First-principles data

1. OH-terminated amorphous SiO2 (4.1 OH nm⁻²), C atom (in a molecule with no bond to the surface; bonded to 2 C and Si) of intact adsorbed SiPh(OMe)3, adsorbed at an areal density of 0.69/nm²: HSE06 ΔSCF on r2SCAN+rVV10 geometries (remark: not checked against measurements; one small patch, and a learned potential made the glass; the surface is metastable, as it has a lower form) core-level C 1s binding-energy shift (relative to C bonded to 2 C and Si in gaseous SiPh(OMe)3) -0.20 eV
2. pristine monoclinic HfO2(-111), C atom (bonded to 3 H and C; 1.9 Å above the adsorbate-free surface's top heavy atom; one of 2 alike) of intact adsorbed AlEt3, adsorbed at an areal density of 0.76/nm²: HSE06 ΔSCF on r2SCAN+rVV10 geometries (remark: not checked against measurements) ΔBE(C 1s) vs. C bonded to 3 H and C in AlEt3(g) -0.64 eV
3. pristine α-Al2O3(0001), C atom (in C5H5; bonded to H and 2 C; one of 4 alike) of reacted ZrCp(NMe2)3 (split into C6H18N3Zr (on Al and O) and C5H5 (on Al)), adsorbed at an areal density of 0.73/nm²: r2SCAN ΔSCF on r2SCAN+rVV10 geometries (remark: not checked against measurements; other products may be lower) core-level C 1s binding-energy shift (relative to C bonded to H, 2 C and Zr in gaseous ZrCp(NMe2)3) -1.72 eV, initial-state part of the C 1s shift (relative to C bonded to H, 2 C and Zr in gaseous ZrCp(NMe2)3) -1.07 eV, final-state (screening) part of the C 1s shift (relative to C bonded to H, 2 C and Zr in gaseous ZrCp(NMe2)3) -0.65 eV
4. Mo(110), with half a layer of O in threefold hollows (2×1), C atom (in C2H6N; bonded to 3 H and N; one of 2 alike) of the adsorbed product of the step SiMe3(NMe2) → SiMe3* + NMe2*, coverage 0.89 per nm²: r2SCAN ΔSCF on r2SCAN+rVV10 geometries (remark: not checked against measurements; the product may have lower forms) C 1s binding energy plus the adsorbate-free surface's work function, minus the 1s binding energy of C bonded to 3 H and one N in gas-phase Me3SiNMe2 -0.91 eV, initial-state C 1s binding-energy shift vs. C bound to 3 H and N in gas-phase (dimethylamino)trimethylsilane, after adding the adsorbate-free substrate's work function 1.44 eV, final-state contribution to the C 1s core-level shift relative to C bonded to 3 H and N in gas-phase SiMe3(NMe2) (work function of the adsorbate-free surface added) -2.35 eV
5. Ru(0001), with a quarter layer of O in hcp hollows (2×2), C atom (bonded to 2 H, C and Si) of intact adsorbed Si(nPr)Cl3, coverage 0.99 per nm²: r2SCAN ΔSCF on r2SCAN+rVV10 geometries (remark: not checked against measurements; at best metastable, as a reacted form is lower) core-level C 1s binding-energy shift (relative to C bonded to 2 H, C and Si in gaseous Si(nPr)Cl3, after adding the adsorbate-free surface's work function) -0.93 eV, initial-state part of the C 1s shift (relative to C bonded to 2 H, C and Si in gaseous Si(nPr)Cl3, after adding the adsorbate-free surface's work function) 0.82 eV, final-state (screening) part of the C 1s shift (relative to C bonded to 2 H, C and Si in gaseous Si(nPr)Cl3, after adding the adsorbate-free surface's work function) -1.75 eV
6. Si(100)-(2×1), with one H on each dimer atom, C atom (in CH3; bonded to 3 H, and to Si of the surface) of reacted GaMe3 (split into C2H6Ga (on Si) and CH3 (on Si)), coverage 0.85 per nm²: PBEsol ΔSCF on r2SCAN+rVV10 geometries (remark: not checked against measurements; other products may be lower) C 1s BE shift relative to C coordinated to 3 H and one Ga in trimethylgallium (TMG) vapor -0.61 eV
7. clean AlN(10-10), C atom (in C4H12NSi; bonded to 3 H and Si; one of 2 alike) of reacted SiMe2(NMe2)2 (split into C4H12NSi (on Al and N) and C2H6N (on Al)), adsorbed at an areal density of 1.08/nm²: HSE06 ΔSCF on r2SCAN+rVV10 geometries (remark: not checked against measurements; other products may be lower) C 1s core-level binding energy minus that of C bonded to 3 H and one Si in SiMe2(NMe2)2(g) -0.57 eV
8. amorphous InGaZnO4 with 6.9 OH per nm², C atom (in C5HF6O2; bonded to O and 2 C; one of 2 alike) of reacted hexafluoroacetylacetone (enol) (split into C5HF6O2 (on Ga) and H (on O)), coverage 0.86 per nm²: r2SCAN ΔSCF on r2SCAN+rVV10 geometries (remark: not checked against measurements; one small patch, and a learned potential made the glass; the surface is metastable, as it has a lower form; other products may be lower; less sure, as electrons probably drifted into a level that the hole pulls down) C 1s core-level shift (CLS) with respect to the C atom of the free Hhfac molecule that is bonded to O and 2 C and lies 1.23, 1.43 and 1.54 Å from its heavy neighbours -1.87 eV, final-state (screening) part of the C 1s shift (relative to C bonded to O and 2 C in gaseous Hhfac, 1.23, 1.43 and 1.54 Å from its heavy neighbours) -1.53 eV